Computed values

GGA-PBEsol gives Cu4S3 (space group P63/m, No. 176) a calculated electronic band gap of 0.00 eV. r2SCAN meta-GGA gives LiBa2AlO4 (space group Cmc21, No. 36) a calculated electronic band gap of 2.79 eV. HSE06 hybrid DFT gives GdSn23O47F (space group Amm2, No. 38) a calculated electronic band gap of 2.81 eV. r2SCAN+rVV10 predicts that CsTeO2F (space group Cm, No. 8) has a calculated electronic band gap of 2.52 eV. HSE06 hybrid DFT gives MgCdS2 (space group P-4m2) a calculated electronic band gap of 3.16 eV. r2SCAN meta-GGA gives ScAlF6 (space group Fm-3m) a calculated electronic band gap of 7.34 eV. an optimally tuned hybrid with spin-orbit coupling predicts that LiSr3AlAs2Se2 (space group P2/m, No. 10) has a calculated electronic band gap of 1.92 eV. DD-r2SCANH with spin-orbit coupling gives CuAu2NbSe4 (space group P-42m, No. 111) a calculated electronic band gap of 1.61 eV. HSE06 hybrid DFT predicts that NaAgAu2Ti2O6 (space group Cmcm, No. 63) has a calculated electronic band gap of 1.89 eV. r2SCAN meta-GGA gives Ta19O20 (space group I41/amd) a calculated electronic band gap of 0.00 eV. HSE06 hybrid DFT predicts that Zr4CN (space group I41md, No. 109) has a calculated electronic band gap of 0.00 eV. r2SCANh gives PbTi7Si16O48 (space group P2) a calculated electronic band gap of 4.51 eV. HSE06 hybrid DFT predicts that ZnWN2 (space group P63/mmc, No. 194) has a calculated electronic band gap of 0.92 eV. HSE06 hybrid DFT gives LiCu5Mg3Zn4Al4Se16 (space group P1, No. 1) a calculated electronic band gap of 1.64 eV. r2SCAN meta-GGA predicts that AgPaO3 (space group R-3c, No. 167) has a calculated electronic band gap of 2.71 eV. HSEsol gives Ba8Bi8AuCl39 (space group P2, No. 3) a calculated electronic band gap of 1.83 eV. r2SCANh gives La3AuMo6O24 (space group P1, No. 1) a calculated electronic band gap of 2.85 eV. vdW-DF3-opt2 predicts that beta-PbO (space group Pbcm) has a calculated electronic band gap of 2.01 eV. As measured, PbO (Pbcm) has a band gap of 2.7 eV (orthorhombic, indirect). HSE06 hybrid DFT predicts that ZnInGaP4H4 (space group I-4) has a calculated electronic band gap of 2.83 eV. HSE06 hybrid DFT predicts that V3(PO4)2 (space group P4332, No. 212) has a calculated electronic band gap of 3.81 eV. HSE06 hybrid DFT predicts that Cd2Zn2PSe2Br (space group Pc, No. 7) has a calculated electronic band gap of 2.15 eV. HSE06 hybrid DFT predicts that CsPb14GdS16 (space group P4/mmm, No. 123) has a calculated electronic band gap of 1.00 eV. r2SCAN+U predicts that ZnFe7Si4O16 (space group Cm) has a calculated electronic band gap of 2.44 eV. HSE06 hybrid DFT predicts that Ag3CrF6 (space group R-3, No. 148) has a calculated electronic band gap of 3.08 eV.